Computed values

crystal, symmetry, theory, remark, "energy of mixing ΔE_mix (reference states: SrSiO₃ and SrSiS₃, both in space group Pm3̄m) [meV atom⁻¹]"
OS₅Si₂Sr₂, I4/mmm, WC, doubtful: it includes the strain energy of another functional's geometry, 50.34